First-principles data

Q: What does DFT (PBEsol) give for the band of the bend of CH bonded to two C (mixed with the C-C stretch of CH bonded to two C; bend of CH bonded to two C and Ru; the highest in wavenumber of 6 such; one mode per cell) at the reacting site after the step RuCp2 → Ru(C5H5)* + C5H5* on adsorbate-free Al(111) (simulation cell of 1.1 nm²) (remark: such values missed their lab check in r2SCAN+rVV10; the product may have lower forms)?
A: The harmonic vibrational frequency is 1396 cm⁻¹.

Task: estimate the PBEsol at r²SCAN's lattice result for a nearest-neighbor N_O–N_O pair in cubic Sc2O3 in Ia-3 (charge +1, C2 symmetry, local vibrational mode: the only one, mainly a stretch of N-N) (remark: its lab check passed, but had no case like this).
Answer: harmonic frequency 1133 cm⁻¹